{"compound": "CuPt-type In0.5Ga0.5P (11-20) surface", "system": "thickness t = 6.0 Å", "method": "PET-OMat-S (machine-learned potential)", "surface energy [J/m2]": 0.64}
{"compound": "ordered MoAs0.5P0.5 (100) surface", "space_group": "#31", "system": "thickness t = 9.9 Å", "method": "PBE", "surface energy [J/m2]": 1.69}
{"compound": "silver (110) surface", "space_group": "#225", "system": "thickness t = 5.7 Å", "method": "LDA", "surface energy [J/m2]": 1.37, "experiment": "Ag (Fm-3m): mean surface energy = 1.1 J/m²"}
{"compound": "Ga5AlN6", "space_group": "P31m", "system": "(10-10) surface, 9.6 Å film", "method": "MACE-MPA-0 (machine-learned potential)", "surface energy [J/m2]": 1.58}
{"compound": "NiCuAl (11-20) surface", "space_group": "#156", "system": "thickness t = 4.0 Å", "method": "PET-OMat-S (machine-learned potential)", "surface energy [J/m2]": 1.59}
{"compound": "Ru2GaBi (001) surface", "space_group": "#4", "system": "thickness t = 5.1 Å", "method": "PBE", "remark": "doubtful: it includes the strain energy of another functional's geometry", "surface energy [J/m2]": 0.43}
{"compound": "PbZnS2 (010) surface", "space_group": "#8", "system": "thickness t = 3.7 Å", "method": "r²SCAN", "remark": "doubtful: it includes the strain energy of another functional's geometry", "surface energy [J/m2]": 0.10}
{"compound": "Ca2PtZn (010) surface", "space_group": "#38", "system": "thickness t = 8.4 Å", "method": "PBE", "surface energy [J/m2]": 0.69}
{"compound": "HgZnSe2", "space_group": "P3m1", "system": "(11-20) surface, 6.2 Å film", "method": "revPBE", "remark": "doubtful: it includes the strain energy of another functional's geometry", "surface energy [J/m2]": 0.11}
{"compound": "tantalum(V) nitride (001) surface", "space_group": "#63", "system": "thickness t = 5.1 Å", "method": "optB88-vdW", "remark": "doubtful: it includes the strain energy of another functional's geometry", "surface energy [J/m2]": 2.03}
{"compound": "CoNiB2 (100) surface", "space_group": "#12", "system": "thickness t = 3.6 Å", "method": "PBEsol", "surface energy [J/m2]": 2.52}
{"compound": "ditantalum silicide (101) surface", "space_group": "#140", "system": "thickness t = 3.9 Å", "method": "r²SCAN", "remark": "doubtful: it includes the strain energy of another functional's geometry", "surface energy [J/m2]": 2.59}